Computed values

When neutral interstitial Sn (Sn_i) in Sn3PtSe8 in P-3m1 (36-atom supercell, referenced to the pure elements) is calculated with r²SCAN+rVV10, the formation energy is 0.6 eV. When a (10-10) film of CdSe (about 11 Å thick) is calculated with BLYP, the computed smallest direct gap is 1.139 eV. When Ir3Pd in Pm-3m is calculated with DFT-PBE, the bulk modulus is 299 GPa. When Sb substituting for Mg (Sb_Mg) (site 2 of 2) in Mg2Zn3S5 in R3m (1/8 substitution) is calculated with r²SCAN+D4, the computed widest gap near the Fermi level is 1.294 eV and the computed gap between filled and empty levels is 0.000 eV. When Ga substituting for Si (Ga_Si) (next to 2 Si and 4 Ti) in HfTi3Si8 in C2 (1/24 substitution) is calculated with DFT-r2SCAN, the density of states within about 0.4 eV of the Fermi level is 0.247 states/eV per atom. We ran DFT-PBE on As substituting for C (As_C) (site 2 of 3) in Si4C3Ge in Cm (16.7% As doping) and found that its density of states within about 0.4 eV of the Fermi level is 0.119 states/eV per atom. We ran DFT-PBE on Hg3Zn2Se2Te3 (11-20) in R3m (8.9 Å slab) and found that its electron affinity is 4.3 eV. We ran DFT (LDA) on the (001) surface of Ni3Sn2Sb2 in C2/m (15.1 Å film) and found that its work function is 4.4 eV.